First-principles data

We ran r²SCAN+U on monoclinic Ti21W2O48 in No. 10 and found that its theoretical density is 4.68 g/cm3 and its energy above the convex hull of competing phases is 37 meV atom⁻¹.
When monoclinic ZnBe4O5 in No. 4 is calculated with r2SCAN, the theoretical density is 3.91 g/cm3 and the atomization energy per atom is 5.74 eV/atom.
When hexagonal CsTi18Mo3C18O6 in No. 189 is calculated with r2SCAN, the theoretical density is 4.98 g/cm3, the atomization energy per atom is 6.92 eV/atom and the N(EF) is 0.201 per eV per atom.
When tetragonal LaGa5Pb in No. 129 is calculated with PBEsol, the theoretical density is 7.57 g/cm3, the energy above the convex hull of competing phases is 42 meV atom⁻¹ and the N(EF) is 0.30 per eV per atom.
We ran r2SCAN on cubic LiBaZnInF6 in No. 216 and found that its theoretical density is 5.40 g/cm3, its energy above the convex hull of competing phases is 58 meV atom⁻¹ and its atomization energy per atom is 4.29 eV/atom.
When cubic K2W3S4 in No. 221 is calculated with r2SCAN, the theoretical density is 6.33 g/cm3, the energy above the convex hull of competing phases is 145 meV atom⁻¹, the atomization energy per atom is 4.91 eV/atom and the N(EF) is 0.28 per eV per atom.
We ran r2SCAN on rhombohedral NbNi in No. 166 and found that its theoretical density is 8.98 g/cm3, its energy above the convex hull of competing phases is 15 meV atom⁻¹, its atomization energy per atom is 5.75 eV/atom and its N(EF) is 0.81 per eV per atom.
We ran r2SCAN on TlMgB5O10 in P21/c and found that its theoretical density is 4.82 g/cm3, its energy above the convex hull of competing phases is 25 meV atom⁻¹ and its atomization energy per atom is 6.09 eV/atom.
When monoclinic TiSi39C40 in No. 8 is calculated with r2SCAN, the theoretical density is 3.24 g/cm3, the energy above the convex hull of competing phases is 29 meV atom⁻¹ and the atomization energy per atom is 6.43 eV/atom.
We ran HSE06 on Ba4CeMn3(PO4)8 in C2/m and found that its theoretical density is 4.00 g/cm3 and its energy above the convex hull of competing phases is 22 meV atom⁻¹.
When monoclinic MnGeF8 in No. 12 is calculated with r²SCAN+rVV10, the theoretical density is 4.09 g/cm3 and the atomization energy per atom is 4.03 eV/atom.
We ran optB86b-vdW on monoclinic Ga6GeIO13F3 in No. 8 and found that its theoretical density is 5.84 g/cm3 and its energy above the convex hull of competing phases is 66 meV atom⁻¹.